Simulation summary

Q: What does r2SCAN give for the heterophase boundary joining fcc Rh(111) to B20-structured CoSi(001) (listed from the bottom up, matched at 15:5 surface cells, strained by up to 1.6%, each crystal's close-packed rows turned from the last one's by 3°) (remark: an idealized interface)?
A: The net Bader charge per area of the lower Rh is -3.4 e/nm² and the net Bader charge per area of the upper CoSi is 3.4 e/nm².

Q: What does rev-vdW-DF2 give for an ordered monolayer of the thiol C11H25NS (R-SH → RS* + ½ H2, R = 11-aminoundecyl) on bare Au(111) (3.92 molecules per nm², 2 per cell) (remark: this kind of calculation missed its lab check; without the metal adatoms that real thiolates bind; such tilts were far too large; without the herringbone reconstruction)?
A: The mean tilt of the tails from the surface normal is 46 degrees.

Task: estimate the HSE06 result for Ca on Si's site in 4H-SiC (P63mc) (in its lowest form at each charge) (remark: the spin is unsure; not checked against measurements).
Answer: change in formation energy at a hydrostatic volume change of -1.5% (charge 0) 294 meV, change in formation energy at a hydrostatic volume change of +1.5% (charge 0) -290 meV, change in formation energy at -2% biaxial strain in the (001) plane (charge 0) 752 meV, change in formation energy at +2% biaxial strain in the (001) plane (charge 0) -780 meV, change in formation energy at -1% strain under uniaxial stress along [100] in the most favourable orientation (charge 0) 144 meV and change in formation energy at +1% strain under uniaxial stress along [100] in the most favourable orientation (charge 0) -160 meV

Task: estimate the r2SCAN+rVV10 result for Cl-covered InP(110) at a coverage of 8.2 Cl atoms/nm², starting from the clean surface (1.47 nm² cell) (remark: a rebuilt layer, which a real surface needn't reach).
Answer: mean Bader charge (added Cl bonded to 1 In) -0.58 e and mean Cl-In bond length (added Cl bonded to 1 In) 2.364 Å

Q: What does transition-state theory on r2SCAN+rVV10 give for the reaction Si-O + HF → Si-F + H-O of one molecule with one Si-O bond in OSG (SiCOH) with two methyl groups per three Si atoms (modeled as Si27C18O45H54) (at one 1.61 Å bond picked as typical, with the attacked Si bonded to 4 O, and the leaving O to 2 Si at an angle of 145° to the bond) (remark: not checked against measurements; the glass is a bond-switching model; may be several orders of magnitude too high; the highest of 2 saddles; no tunnelling or back reaction)?
A: The log10 of the rate constant in s⁻¹ (once the molecule is beside the bond, 25 °C) is -10.6 and the log10 of the rate per bond in s⁻¹ (in equilibrium with the gas at 1 bar, 25 °C) is -10.7.

Task: estimate the LAK on r2SCAN geometries result for an O atom (bonded to 1 In and 2 Ga; 2.95 Å from the defect) at interstitial H (charge -1; as a hydroxyl; nearest metals Zn at 2.5 Å, Ga at 2.6 Å, In at 2.8 Å, In at 2.9 Å and In at 3.0 Å) in amorphous mixed oxide of indium, gallium and zinc in the atomic proportions 2:3:1 (remark: such values missed their lab check; a learned potential made the glass; metals trap two of the electrons, and in HSE06 such forms are almost never as stable as charge +1; includes a lasting rearrangement of the glass).
Answer: quadrupole coupling C_Q of ¹⁷O 4.39 MHz

Task: estimate the BEEF-vdW + harmonic transition-state theory on rescaled rev-vdW-DF2 geometries and vibrations result for diffusion of N toward the bulk at the Al/Ni-terminated NiAl(110) surface (1.4 N atoms/nm², from its most stable site up to 2.15 Å deep to that 2.15 to 4.3 Å deep) (remark: not checked against measurements).
Answer: log10 of the rate constant in s⁻¹ (200 °C) 2.5, log10 of the rate constant in s⁻¹ (300 °C) 4.3 and log10 of the rate constant in s⁻¹ (400 °C) 5.6

Q: What does transition-state theory on rev-vdW-DF2//r2SCAN+rVV10 (no better than guessing on published processes) give for the initial uptake of bis(ethylcyclopentadienyl)ruthenium after the inhibitor ethanol (100 Pa; a layer with a one-molecule gap in each cell wherever it stays) on Cu2O(100) (native Cu oxide model, 5.6 bridging OH/nm²) vs. methylated a-SiO2 (SiOCH model, 2.8 Si-CH3/nm² and 1.4 OH/nm²) (precursor at 10 Pa) (remark: this method missed its lab check on sticking probabilities; first steps on ideal surfaces, not a film's selectivity; one patch of a glass that a learned potential made; the slab may have a lower form; this approach missed its lab check on selectivity; uptake on SiOCH is rough; uptake on oxidised Cu is rough)?
A: The log10 of the uptake rate on oxidised Cu over that on SiOCH (250 °C) is 1.0 and the log10 of the uptake rate on oxidised Cu over that on SiOCH (350 °C) is 0.3.

Task: estimate the HSE06 on r2SCAN geometries result for an O atom (neighbours Ga at 1.85 Å (which has 5 O), Ga at 1.95 Å (5 O), Ga at 2.02 Å (5 O); H at 2.28 Å; 2.28 Å from the defect) at interstitial H (charge 0; as unbonded H; nearest metals Ga at 2.4 Å, Ga at 2.4 Å, Ga at 2.5 Å, Ga at 2.7 Å and Ga at 3.0 Å) in amorphous Ga2O3 (remark: a learned potential made the glass; this form is never the stable one in HSE06).
Answer: net s spin on the atom (in its PAW sphere) 0.004 electrons and net p spin on the atom (in its PAW sphere) 0.059 electrons

Q: What does HISS give for interstitial O near the interface of SiO2 on Si3N4 (0.5 Å into the amorphous Si3N4 from interface 1, bonded to 2 Si at charge +1, bonded to 2 Si at charge -2, Fermi level at the VBM of amorphous Si3N4, against O2 molecules) (remark: one site in one model; the defect moves or rebonds away from this site; its depth differs with its charge; not checked against measurements)?
A: The formation energy (charge -1) is 0.96 eV.

Q: What does r2SCAN+rVV10 give for one platinum atom on an unsupported 1H-MoS2 monolayer with a pair of sulfur vacancies stacked directly above one another in the two faces (at the transition state for passing through)?
A: The distance from the sheet's mid-plane is 0.47 Å, the Bader charge of Pt is -0.78 e, the Hirshfeld moment of Pt is 0.01 μB, the net spin moment is 0 μB, the shortest Pt-Mo distance is 2.31 Å and the deformation energy of the sheet is 4.03 eV.

Task: estimate the r2SCAN+rVV10 result for the reaction O-[C4H12NSi]* + AlMe2(OiPr) → O-AlMe(OiPr)* + [C4H12NSi]Me (AlMe2(OiPr) = isopropoxodimethylaluminium) at a full inhibitor layer of bis(dimethylamino)dimethylsilane (bound by SiMe2(NMe2)2 + H* → SiC4H12N* + C2H7N; 1.8 per nm²), less one molecule per cell, on amorphous Al2O3 with 7.2 OH per 100 Å² of surface (1.11 nm² cell) (remark: not checked against measurements; from a constrained structure, not a true saddle; one patch of a glass that a learned potential made; other bonds change too; the slab has a lower form).
Answer: transition-state energy (relative to the separated reactants) -0.80 eV and activation barrier (from the adsorbed state) 1.71 eV